{"compound": "Cl₁₀RbRe₃", "space_group": "C2/m, No. 12", "method": "r²SCAN+rVV10", "Rb 4p orbital occupancy per atom": 6.0, "Rb 4p-band center vs. VBM (occupied states) [eV]": -9.51, "Re 5d orbital occupancy per atom": 5.2, "Re 5d-band center vs. VBM (occupied states) [eV]": -3.48, "Cl 3p orbital occupancy per atom": 5.3, "Cl 3p-band center vs. VBM (occupied states) [eV]": -3.20}
{"compound": "CdCl₅K₃", "space_group": "I4/mcm, No. 140", "method": "r²SCAN+rVV10", "K 3p orbital occupancy per atom": 6.0, "K 3p-band center vs. VBM (occupied states) [eV]": -11.95, "Cd 4d orbital occupancy per atom": 10, "Cd 4d-band center vs. VBM (occupied states) [eV]": -7.33, "Cl 3p orbital occupancy per atom": 5.7, "Cl 3p-band center vs. VBM (occupied states) [eV]": -1.63}
{"compound": "Ni₃Pt", "space_group": "Pmmn, No. 59", "method": "r2SCAN", "Ni 3d orbital occupancy per atom": 8.8, "occupied Ni 3d band center relative to the Fermi level [eV]": -2.17, "Pt 5d orbital occupancy per atom": 9.0, "occupied Pt 5d band center relative to the Fermi level [eV]": -4.05}
{"compound": "C₄H₈CuN₂O₆", "space_group": "P2₁/c, No. 14", "method": "r²SCAN+U+rVV10", "N 2p orbital occupancy per atom": 4.2, "N 2p-band center vs. VBM (occupied states) [eV]": -5.43, "H 1s orbital occupancy per atom": 0.6, "H 1s-band center vs. VBM (occupied states) [eV]": -6.76, "Cu 3d orbital occupancy per atom": 9.2, "Cu 3d-band center vs. VBM (occupied states) [eV]": -3.04}
{"compound": "Ge₃RhY", "space_group": "I4mm, No. 107", "method": "r2SCAN", "Y 4d orbital occupancy per atom": 2.0, "occupied Y 4d band center relative to the Fermi level [eV]": -3.09, "Rh 4d orbital occupancy per atom": 8.4, "occupied Rh 4d band center relative to the Fermi level [eV]": -3.47, "Ge 4s orbital occupancy per atom": 1.4, "occupied Ge 4s band center relative to the Fermi level [eV]": -8.93}
{"compound": "Sr2Rh3PtAs4", "space_group": "P-4m2", "method": "r2SCAN", "As 4p orbital occupancy per atom": 3.7, "occupied As 4p band center relative to the Fermi level [eV]": -4.07}
{"compound": "FNb₅O₁₂", "space_group": "Pmma, No. 51", "method": "r2SCAN", "Nb 4d orbital occupancy per atom": 2.4, "Nb 4d-band center vs. VBM (occupied states) [eV]": -4.18, "O 2p orbital occupancy per atom": 4.8, "O 2p-band center vs. VBM (occupied states) [eV]": -2.78, "F 2p orbital occupancy per atom": 5.6, "F 2p-band center vs. VBM (occupied states) [eV]": -3.29}
{"compound": "Y3Ag4Zn2", "space_group": "C2/m", "method": "r2SCAN", "Y 4d orbital occupancy per atom": 2.3, "occupied Y 4d band center relative to the Fermi level [eV]": -2.00, "Ag 4d orbital occupancy per atom": 9.8, "occupied Ag 4d band center relative to the Fermi level [eV]": -5.19, "Zn 3d orbital occupancy per atom": 10, "occupied Zn 3d band center relative to the Fermi level [eV]": -7.34}
{"compound": "Br₆GeHf", "space_group": "C2/m, No. 12", "method": "r²SCAN+rVV10", "Hf 5d orbital occupancy per atom": 2.5, "Ge 4s orbital occupancy per atom": 2.0, "Ge 4s-band center vs. VBM (occupied states) [eV]": -6.34, "Ge 4p orbital occupancy per atom": 1.6, "Br 4p orbital occupancy per atom": 5.3, "Br 4p-band center vs. VBM (occupied states) [eV]": -2.34}
{"compound": "Cl₁₀In₆Ir", "space_group": "P1̄, No. 2", "method": "r²SCAN+rVV10", "In 5s orbital occupancy per atom": 1.1, "occupied In 5s band center relative to the Fermi level [eV]": -4.66, "In 5p orbital occupancy per atom": 1.4, "Ir 5d orbital occupancy per atom": 8.2, "occupied Ir 5d band center relative to the Fermi level [eV]": -1.66, "Cl 3p orbital occupancy per atom": 5.4}
{"compound": "AlCoMnO₄", "space_group": "P4₁22, No. 91", "method": "r²SCAN+U", "Co 3d orbital occupancy per atom": 7.2, "Co 3d-band center vs. VBM (occupied states) [eV]": -3.48, "Mn 3d orbital occupancy per atom": 4.9, "Mn 3d-band center vs. VBM (occupied states) [eV]": -4.26, "Al 3p orbital occupancy per atom": 0.6, "Al 3p-band center vs. VBM (occupied states) [eV]": -5.77}
{"compound": "C₁₂H₂₄Cl₂CuMn₂N₄O₈", "space_group": "P1̄, No. 2", "method": "r²SCAN+rVV10", "N 2p orbital occupancy per atom": 4.0, "N 2p-band center vs. VBM (occupied states) [eV]": -6.88, "H 1s orbital occupancy per atom": 0.6, "H 1s-band center vs. VBM (occupied states) [eV]": -6.89, "Cu 3d orbital occupancy per atom": 9.3, "Cu 3d-band center vs. VBM (occupied states) [eV]": -3.08}
{"compound": "Br₆CaInNa", "space_group": "P3̄1c, No. 163", "method": "r²SCAN+rVV10", "In 5s orbital occupancy per atom": 0.9, "In 5s-band center vs. VBM (occupied states) [eV]": -5.51, "In 5p orbital occupancy per atom": 1.5, "Br 4p orbital occupancy per atom": 5.5, "Br 4p-band center vs. VBM (occupied states) [eV]": -1.24}
{"compound": "BLa₂Pt₆Si", "space_group": "I4mm, No. 107", "method": "r2SCAN", "Si 3p orbital occupancy per atom": 2.7, "occupied Si 3p band center relative to the Fermi level [eV]": -4.85, "B 2p orbital occupancy per atom": 2.4, "occupied B 2p band center relative to the Fermi level [eV]": -4.67}
{"compound": "Cu₂FePd₉", "space_group": "P4/mmm, No. 123", "method": "r2SCAN", "Fe 3d orbital occupancy per atom": 6.3, "occupied Fe 3d band center relative to the Fermi level [eV]": -4.10, "Pd 4d orbital occupancy per atom": 9.3, "occupied Pd 4d band center relative to the Fermi level [eV]": -2.76, "Cu 3d orbital occupancy per atom": 9.8, "occupied Cu 3d band center relative to the Fermi level [eV]": -2.11}
{"compound": "F₆FeInV", "space_group": "C2, No. 5", "method": "r²SCAN+U", "Fe 3d orbital occupancy per atom": 6.1, "Fe 3d-band center vs. VBM (occupied states) [eV]": -3.29, "In 5s orbital occupancy per atom": 1.9, "In 5s-band center vs. VBM (occupied states) [eV]": -1.61, "In 5p orbital occupancy per atom": 0.3, "In 5p-band center vs. VBM (occupied states) [eV]": -5.35}
{"compound": "Ba₂InSe₅Tb", "space_group": "Cmc2₁, No. 36", "method": "r²SCAN+rVV10", "Ba 5p orbital occupancy per atom": 6.0, "Ba 5p-band center vs. VBM (occupied states) [eV]": -12.17, "Tb 5d orbital occupancy per atom": 1.8, "In 5s orbital occupancy per atom": 1.0, "In 5s-band center vs. VBM (occupied states) [eV]": -5.91, "In 5p orbital occupancy per atom": 1.6}
{"compound": "Ba3ScIr2O9", "space_group": "P-3m1", "method": "r2SCAN", "O 2p orbital occupancy per atom": 5.0, "occupied O 2p band center relative to the Fermi level [eV]": -3.86}
{"compound": "CSn₁₂Y₂₀", "space_group": "P2/m, No. 10", "method": "r2SCAN", "C 2p orbital occupancy per atom": 3.3, "occupied C 2p band center relative to the Fermi level [eV]": -2.11}
{"compound": "AmF₈K₃", "space_group": "I4/mmm, No. 139", "method": "r2SCAN", "F 2p orbital occupancy per atom": 5.5, "F 2p-band center vs. VBM (occupied states) [eV]": -1.94}
{"compound": "PdAu2Bi2Sb2", "space_group": "C2/m", "method": "r²SCAN+rVV10", "Bi 6p orbital occupancy per atom": 3.1, "occupied Bi 6p band center relative to the Fermi level [eV]": -3.27, "Sb 5s orbital occupancy per atom": 1.8, "occupied Sb 5s band center relative to the Fermi level [eV]": -9.24, "Sb 5p orbital occupancy per atom": 3.3, "occupied Sb 5p band center relative to the Fermi level [eV]": -3.33}
{"compound": "BrOYb", "space_group": "P4/nmm, No. 129", "method": "r²SCAN+rVV10", "Br 4p orbital occupancy per atom": 5.3, "Br 4p-band center vs. VBM (occupied states) [eV]": -1.74}
{"compound": "Br₂Cl₄Rb₂Ti", "space_group": "I4/mmm, No. 139", "method": "r²SCAN+rVV10", "Rb 4p orbital occupancy per atom": 6.0, "Rb 4p-band center vs. VBM (occupied states) [eV]": -9.00, "Ti 3d orbital occupancy per atom": 2.4, "Br 4p orbital occupancy per atom": 5.5, "Br 4p-band center vs. VBM (occupied states) [eV]": -1.26, "Cl 3p orbital occupancy per atom": 5.5}
{"compound": "Cs₃HoPr₂Se₆", "space_group": "C2/m, No. 12", "method": "r²SCAN+rVV10", "Cs 5p orbital occupancy per atom": 6.0, "Cs 5p-band center vs. VBM (occupied states) [eV]": -8.14, "Pr 5d orbital occupancy per atom": 1.8, "Ho 5d orbital occupancy per atom": 1.8, "Se 4p orbital occupancy per atom": 4.9, "Se 4p-band center vs. VBM (occupied states) [eV]": -1.34}
{"compound": "AsBaF₅", "space_group": "P1̄, No. 2", "method": "r2SCAN", "Ba 5p orbital occupancy per atom": 6.0, "Ba 5p-band center vs. VBM (occupied states) [eV]": -9.35, "As 4s orbital occupancy per atom": 1.6, "As 4s-band center vs. VBM (occupied states) [eV]": -6.19, "As 4p orbital occupancy per atom": 1.3, "As 4p-band center vs. VBM (occupied states) [eV]": -4.07}
{"compound": "Ba₄PdPt₃", "space_group": "Pmm2, No. 25", "method": "r2SCAN", "Ba 5p orbital occupancy per atom": 6.0, "occupied Ba 5p band center relative to the Fermi level [eV]": -13.39, "Pd 4d orbital occupancy per atom": 9.7, "occupied Pd 4d band center relative to the Fermi level [eV]": -2.20, "Pt 5d orbital occupancy per atom": 9.5, "occupied Pt 5d band center relative to the Fermi level [eV]": -2.19}
{"compound": "Al₃La₂", "space_group": "Fdd2, No. 43", "method": "r2SCAN", "La 5d orbital occupancy per atom": 2.2, "occupied La 5d band center relative to the Fermi level [eV]": -1.56, "La 4f orbital occupancy per atom": 0.1, "occupied La 4f band center relative to the Fermi level [eV]": -1.09, "Al 3p orbital occupancy per atom": 2.1, "occupied Al 3p band center relative to the Fermi level [eV]": -2.15}
{"compound": "W4Mo3", "space_group": "C2/m", "method": "r2SCAN", "W 5d orbital occupancy per atom": 4.9, "occupied W 5d band center relative to the Fermi level [eV]": -3.17, "Mo 4d orbital occupancy per atom": 5.2, "occupied Mo 4d band center relative to the Fermi level [eV]": -3.09}
{"compound": "Rb3Pu2HfS6", "space_group": "C2/m", "method": "r²SCAN+rVV10", "Rb 4p orbital occupancy per atom": 6.0, "occupied Rb 4p band center relative to the Fermi level [eV]": -12.73, "Pu 6d orbital occupancy per atom": 1.9, "Pu 5f orbital occupancy per atom": 5.5, "occupied Pu 5f band center relative to the Fermi level [eV]": -0.96, "Hf 5d orbital occupancy per atom": 2.6}
{"compound": "C₂NNb₈", "space_group": "C2/m, No. 12", "method": "r2SCAN", "Nb 4d orbital occupancy per atom": 4.0, "occupied Nb 4d band center relative to the Fermi level [eV]": -2.45, "C 2p orbital occupancy per atom": 3.2, "occupied C 2p band center relative to the Fermi level [eV]": -4.18, "N 2p orbital occupancy per atom": 4.0, "occupied N 2p band center relative to the Fermi level [eV]": -5.96}
{"compound": "Ag₂F₂O", "space_group": "C2/m, No. 12", "method": "r2SCAN", "Ag 4d orbital occupancy per atom": 9.8, "Ag 4d-band center vs. VBM (occupied states) [eV]": -1.84, "O 2p orbital occupancy per atom": 3.9, "O 2p-band center vs. VBM (occupied states) [eV]": -6.27, "F 2p orbital occupancy per atom": 5.7, "F 2p-band center vs. VBM (occupied states) [eV]": -3.97}
{"compound": "Al₆IrSi₂", "space_group": "P6̄2m, No. 189", "method": "r2SCAN", "Ir 5d orbital occupancy per atom": 8.2, "occupied Ir 5d band center relative to the Fermi level [eV]": -3.92, "Al 3p orbital occupancy per atom": 1.9, "occupied Al 3p band center relative to the Fermi level [eV]": -4.95, "Si 3p orbital occupancy per atom": 3.1, "occupied Si 3p band center relative to the Fermi level [eV]": -3.81}